DFT results

Within LDA+U, CsVBr3 [P6_3/mmc] (remark: not the ground state) is found to have a magnetic moment of 0.6 μ_B/atom.

CoNiCu [P3m1] was studied in r2SCAN+rVV10, where its magnetic moment equals 0.8 μ_B/atom.